Simulation summary

a single Cr adatom at a close-packed step of Ni(100) | r2SCAN+rVV10 | adatom energy at the step bottom relative to the terrace: -0.431 eV
diamond cubic Si (Fd-3m), Au on Si's site next to N on Si's site, net spin 2 μB at charge 0 and 1 μB at charge -1 | HISS (remark: the spin is unsure) | configuration-coordinate difference ΔQ between the q = 0 and q = -1 equilibrium geometries: 2.45 amu^½ Å | largest atomic displacement between the 0 and -1 charge states: 0.13 Å
single Ge adatom on the Ta(100) surface | transition-state theory on r2SCAN+rVV10 (remark: this method missed its lab check on barriers; the prefactor is assumed, and may be tenfold off) | rate constant k_ex(25 °C) per path for exchange with a surface atom: 1e-30 s⁻¹ | rate constant k_ex(100 °C) per path for exchange with a surface atom: 3.8e-22 s⁻¹ | rate constant k_ex(250 °C) per path for exchange with a surface atom: 2.3e-12 s⁻¹ | rate constant k_ex(400 °C) per path for exchange with a surface atom: 6e-07 s⁻¹
TaN(001)/a-SiO2/TaN(001) MIM structure with 4.0 added oxygen atoms per nm², Ta atom (bonded to 6 N at 1.78 to 2.54 Å; bonded to the added N; in the electrode's outer plane) at interstitial N (2.0 Å into the amorphous SiO2 from the electrode's outer plane) in a stack | LAK ΔSCF on r2SCAN geometries (remark: atoms' shifts narrowly missed their lab check; one small model of the interface; atoms move off their sites) | Ta 4f core-level shift relative to the same atom in the defect-free structure: 0.44 eV
water-induced Si–O bond scission in aqueous Si(OH)3-OSi(OSiH3)3 (a molecular model of SiO2), 3 further explicit waters, in pure water, associative path | r2SCAN-D4/SMD//B3LYP-D4 (remark: this method missed its lab check; in ωB97M-V/SMD it lies below a neighboring minimum, so is no barrier from that side) | activation free energy from the separated reactants to the first transition state (Si–O bond formation) at 25 °C: 47.0 kJ/mol | Gibbs free energy change from the isolated reactants to the second transition state (hydrogen transfer) at 25 °C: 65.4 kJ/mol | free energy of the Si–O bond-breaking transition state TS4 relative to the isolated reactants at 25 °C: 71.6 kJ/mol
amorphous phase of In-Ga-Zn-O with 2:3:1 cation stoichiometry, O atom (bonded to 1 In, 2 Ga and 1 Zn; to 1 In, 1 Ga and 1 Zn without the defect; 3.75 Å from the defect) at interstitial H (charge -1; as a hydroxyl; nearest metals Ga at 2.6 Å, Ga at 2.6 Å, Ga at 2.8 Å, Ga at 3.4 Å and Zn at 3.4 Å) | r²SCAN (remark: such values missed their lab check; a learned potential made the glass; it may ionize in a larger cell; metals trap two of the electrons, and in HSE06 such forms are almost never as stable as charge +1; the sign means little, as η is near 1) | NQCC C_Q for ¹⁷O: -3.00 MHz | electric field gradient asymmetry parameter: 0.94
bare Mo(110), band of the C-H stretch of CH bonded to two C and Co (the lower in wavenumber of 2 such; 2 modes per cell) at the reacting site after the step CoCp(CO)2 → Co(C5H5)(CO)* + CO*, 1.1 nm² cell | rev-vdW-DF2 (remark: not checked against measurements; the product may have lower forms) | integrated IR absorption intensity per cell, polarised along the surface normal: 0.0 km/mol
O-adsorbed Ag(111) (θ = 27.8 O/nm², initially adsorbate-free surface), reaction 1/2 O2(g) → O(surface), 0.86 nm² cell | rev-vdW-DF2//r2SCAN+rVV10 (remark: r2SCAN+rVV10 missed its lab check; a rebuilt layer, which a real surface needn't reach; the slab may be too thin) | average reaction energy from zero to this coverage: -0.32 eV | mean energy of reaction for raising the coverage from 20.9 per nm² to this value: -0.13 eV
O vacancy near the a-SiO2/monolayer-MoS2 interface, 4.0 Å into the amorphous SiO2 from interface 2, at a site bonded to 2 Si | HISS (remark: one site in one model; shallow levels aren't counted) | lowest-energy charge state throughout the monolayer MoS2 gap: 0.00 e
bare Co(0001), surface Co atom (bonded to 9 Co, and to N of the adsorbate; 0.2 Å above the adsorbate-free surface's top heavy atom) beside intact adsorbed NF3, coverage 1.19 per nm² | r2SCAN on r2SCAN+rVV10 geometries (remark: at best metastable, as a reacted form is lower) | net Bader charge of the cobalt atom in the ground state: 0.07 e | Q_Bader of Co (final state, incl. core-hole charge): -0.01 e | spin magnetic moment localised on the cobalt site in the ground state (GS): 1.64 μB | local spin moment of Co in the presence of the core hole: 0.46 μB
rutile SnO2(110) fluorinated to a coverage of 9.3 F atoms/nm², reaction Sn(C2H5)2* + F* + Zn(C2H5)2(g) → Sn(C2H5)3* + ZnF(C2H5)(g) at a top Sn atom (originally bonded to 5 O and 1 F), 1.29 nm² cell | RPBE//r2SCAN+rVV10 (remark: not checked against measurements; a state may be metastable; sensitive to the slab's thickness) | ligand-uptake reaction energy: 0.33 eV
bare (10-10) surface of GaN, ordered monolayer of C6H6O (R-OH → RO* + H*, R = phenyl, H* on a surface anion) | r2SCAN+rVV10 on rev-vdW-DF2 geometries (remark: this kind of calculation missed its lab check) | SAM packing density with the lowest energy per adsorbate (2.43 vs 3.04 vs 4.06): 3.04 molecules/nm²
amorphous phase of In-Ga-Zn-O with 1:4:1 cation stoichiometry, Ga atom (bonded to 4 O at 1.81 to 1.90 Å) (the 2nd highest in coupling of 3 such), defect-free, quenched sample 6 | r²SCAN (remark: such values missed their lab check; a learned potential made the glass; the sign means little, as η is near 1) | gallium-71 quadrupolar coupling C_Q: 13.9 MHz | electric field gradient asymmetry parameter: 0.92
niobium trialuminide (I4/mmm, #139), Fe_Nb | r²SCAN (remark: not checked against measurements) | solution energy of Fe relative to bulk Fe and bulk Nb: 1.68 eV
the reaction Hf(NH)Cl2* + H* → Hf(NH)Cl* + HCl* on Hf/N-terminated HfN(100) | harmonic transition-state theory on r2SCAN+rVV10//rev-vdW-DF2 (remark: the same calculation in rev-vdW-DF2 missed its lab check on barriers; the path's real top is probably higher; a lower minimum lies just before the saddle; only an estimate, as no saddle converged; a reactant or product has no intact minimum) | log10 of the forward rate constant in s⁻¹ at 200 °C, per site at unit coverages: -21.5 | log10 of the forward rate constant in s⁻¹ at 300 °C, per site at unit coverages: -15.4 | log10 of the forward rate constant in s⁻¹ at 400 °C, per site at unit coverages: -11.0
α-cristobalite SiO2(101) with 4.9 single silanols per nm², etch step (*NH)SiF2(CH3) + HF(g) + H2O(g) → *NH2 + H2O(g) + SiF3(CH3)(g) (HF breaking the last Si-N back bond, with H2O as the proton's relay), 1.63 nm² cell | r2SCAN+rVV10 | highest occupied orbital energy of the initial slab on the absolute vacuum scale: -7.23 eV | slab LUMO energy vs. vacuum before the reaction step: -1.21 eV | position of the slab's highest occupied electronic level after the step and loss of any gaseous product (vacuum level set to zero): -6.70 eV | lowest unoccupied orbital energy ε_LUMO of the slab relative to E_vac (post-step, any volatile product removed): -1.35 eV
glassy Ga2O3, O atom (bonded to 3 Ga; to 4 Ga without the defect; 2.82 Å from the defect) at interstitial H (charge +1; as a hydroxyl; nearest metals Ga at 2.3 Å, Ga at 2.4 Å, Ga at 2.7 Å, Ga at 2.7 Å and Ga at 3.0 Å) | LAK on r2SCAN geometries (remark: such values missed their lab check; a learned potential made the glass) | NQCC C_Q for ¹⁷O: 4.68 MHz
bimolecular gas-phase exchange Ti(CH3)Cl3 + SiH2I2 → Ti(CH3)Cl2I + SiH2ClI | ωB97X-D3(BJ) | entropy of activation at 298 K and 1 bar (singlet pathway, from separated reactants): -179.7 J/(mol K) | ZPVE term in the enthalpy barrier for the singlet channel with respect to infinitely separated reactants: 3.9 kJ/mol
amorphous ZrO2 sandwiched between two Pt(111) electrodes, O atom (bonded to 3 Zr at 2.15 to 2.46 Å and 1 Pt at 2.16 Å; 2.2 Å into the amorphous ZrO2 from the electrode's outer plane) in a stack | LAK ΔSCF on r2SCAN geometries (remark: atoms' shifts narrowly missed their lab check; one small model of the interface; the shift's zero is unsure by a few tenths of an eV) | oxygen 1s binding energy minus its average over the amorphous ZrO2 region 3 to 5.5 Å away from the metal: 0.31 eV
In-Ga-O in the amorphous phase (In:Ga at. ratio 1:5), Ga atom (bonded to 5 O; 3.77 Å from the defect) at interstitial H (charge +1; as a hydroxyl; nearest metals Ga at 2.3 Å, Ga at 2.6 Å, Ga at 2.8 Å, Ga at 2.8 Å and Ga at 2.8 Å) | r²SCAN (remark: such values missed their lab check; a learned potential made the glass; the sign means little, as η is near 1) | gallium-71 quadrupolar coupling C_Q: 21.3 MHz | electric field gradient asymmetry parameter: 0.99
bare monoclinic ZrO2(-111), reaction Sn(NMe2)4 → Sn(NMe2)3* + NMe2* (dissociative adsorption), 1.33 nm² cell | r2SCAN+rVV10 | post-reaction bond distance R(Sn-O) of the newly formed bond: 2.37 Å | post-reaction bond distance R(N-Zr) of the newly formed bond: 2.16 Å
an extra Ir atom in amorphous Zn2SiO4, charge +1, mean over cells' lowest sites | r²SCAN (remark: this method missed its lab check; a learned potential made the glass) | d_min(Ir–X), X = any neighbouring atom: 2.03 Å
gaseous Ga(vinyl)3, name: trivinylgallium | binary-encounter-Bethe (BEB) theory on G0W0 levels//ωB97X-D3(BJ) (remark: not checked against measurements) | total EI cross section (100 eV): 18.3 Å² | total EI cross section (200 eV): 14.6 Å² | total EI cross section (500 eV): 8.75 Å² | total EI cross section (1000 eV): 5.40 Å²
Si nitride Si-N scission by H3PO4 (Si(NH2)2(OH)-NHSiH3 cluster, aqueous phase), no further explicit waters, etchant at 1 mol/L, associative path | PBE0-D3(BJ)/SMD//B3LYP-D4 (remark: this method missed its lab check; the change with temperature is unreliable; probably overstates the barrier, as another protonated group would leave first; ωB97M-V's Si-N barriers are far below those from measured etch rates) | common logarithm of the transition-state theory (TST) rate per bond per second in 1 molar etchant at 80 °C: 6.3 | common logarithm of the transition-state theory (TST) rate per bond per second in 1 molar etchant at 160 °C: 7.7
gaseous carbonyl sulfide (COS), O atom (bonded to C), isolated molecule | CCSD(T) with a fixed core hole on r2SCAN+rVV10 geometries | O 1s core-level shift with respect to O bound to 2 H atoms in gaseous H2O: 0.47 eV
(001)-oriented anatase TiO2 after surface hydroxylation (4.7 × 10¹⁴ terminal OH groups/cm²), N atom (bonded to H and 2 C, and to Ti of the surface) of intact adsorbed HNMe2, coverage 0.78 per nm² | HSE06 ΔSCF on r2SCAN+rVV10 geometries (remark: the real surface's full reconstruction is left out; at best metastable, as a reacted form is lower) | N 1s BE (vs. E_vac of the adsorbate-free surface, one-point calibration to experiment): 405.59 eV
monoclinic Hf0.5Zr0.5O2, space group P21/c, with Y on 6.25% and P on 6.25% of cation sites, stress-free, one quasi-random Hf14Zr14Y2P2O64 cell | r2SCAN+rVV10 | ECN of P: 4.0 | average bond length of P: 1.555 Å | ECN of O: 3.0 | average bond length of O: 2.055 Å
first transition state in the aqueous cleavage of the Si-H bond of Si(SiH3)3-H (a cluster model of silicon) by HF2⁻, 6 further explicit waters, etchant at 1 mol/L, associative path; at this point: Si-F forms | B3LYP-D4/C-PCM | Si–H(leaving group) distance: 1.488 Å | magnitude of the imaginary wavenumber: 84 cm-1 | forming Si–F bond distance: 2.115 Å | angle of the bond being formed to the leaving-group bond: 82 degrees
wurtzite aluminium nitride (P63mc, #186), Y_Al–Be_Al center, charge 0, spin 1/2, about C1 symmetry, nucleus: Be with 4 N at 1.79 to 1.83 Å, part of the defect, 1.83 Å from the atom with the most spin | HSE06 | smallest-magnitude principal ⁹Be hyperfine value: 3.09 MHz | ⁹Be hyperfine eigenvalue with the intermediate magnitude: 4.92 MHz | largest in absolute value of the three ⁹Be principal hyperfine couplings: 6.24 MHz
4H-SiC (P63mc), Tc on Si's site, 4H polytype, charge -1, on the Si site with 4 C at 1.89 to 1.90 Å | r²SCAN | Bader charge of one C atom 2.0 Å from the defect center (lower value of the 2 types at that distance): -2.44 e | 3-atom average QTAIM charge for the higher-valued of 2 kinds of C site 2.0 Å from the defect centre: -2.36 e | mean QTAIM charge q(Si) of 11 atoms 3.1 Å from the centre of the defect: 2.72 e
layered hexagonal ZnO, held flat, with Al substituted on 12.5% of cation sites and 6.25% of cation sites left vacant for charge compensation, stress-free, one quasi-random Zn39Al6O48 cell | r2SCAN+rVV10 | lattice parameter a: 3.383 Å | lattice parameter c: 4.387 Å
SiO2 on the polar faces of GaN, Ga atom (bonded to 2 N at 2.18 to 2.21 Å with an angle of 94°; 2.6 Å from the defect's centre; 0.2 Å into the GaN from the interface at the Ga face (0001) of GaN) at an N vacancy with added O (charge -1; 1.4 Å into the GaN from the interface at the Ga face (0001) of GaN) in a stack | HSE06 ΔSCF (remark: atoms' shifts narrowly missed their lab check; one small model of the interface) | Ga 2p core-level shift relative to the same atom in the defect-free structure: -1.92 eV